Formula & Theory & Interfacial distance [Å] \\
\hline
Sr(001) on C(111) (diamond structure) & r²SCAN+rVV10 & 2.33 \\
NiAl(110) on Al2O3(0001) (corundum structure) & r²SCAN+rVV10 & 1.94 \\
Na(110) on Hf-ended SrHfO3(101) (orthorhombic perovskite structure) & r²SCAN+rVV10 & 2.00 \\
interface between CoAl (110) and polar orthorhombic hafnia-structured HfO$_{2}$ (100) & r²SCAN+rVV10 & 1.46 \\
Ru(0001) on Ti-ended Ti5Si3(0001) (Mn5Si3 structure) & r²SCAN+rVV10 & 0.96 \\
interface between Y (0001) and Ti-ended Ti$_{2}$AlN (0001) & r²SCAN+rVV10 & 2.76 \\
interface between TiAl (101) and ZnO (11$\bar{2}$0) & r²SCAN+rVV10 & 2.01 \\
interface between RuAl (110) and LaPO$_{4}$ (001) & r²SCAN+rVV10 & 1.93 \\
interface between Cd (0001) and LiYF$_{4}$ (112) & r²SCAN+rVV10 & 2.69 \\
interface between Pt$_{3}$Sn (111) and CoSi (001) & r²SCAN+rVV10 & 1.95 \\
interface between Ta (110) and BAs (110) & r²SCAN+rVV10 & 1.47 \\
Co(0001) on TaN-ended Ta2N(11−21) (ε-Fe2N structure) & r²SCAN+rVV10 & 2.02 \\
interface between Sb (0001) and BeAl$_{2}$O$_{4}$ (100) & r²SCAN+rVV10 & 2.45 \\
Co(0001) on MgGa2O4(001) (spinel structure) & r²SCAN+rVV10 & 2.24 \\
interface between Pt (001) and SnO2-ended BaSnO$_{3}$ (001) & r²SCAN+rVV10 & 2.13 \\
interface between Ag (111) and CaF$_{2}$ (111) & r²SCAN+rVV10 & 2.71 \\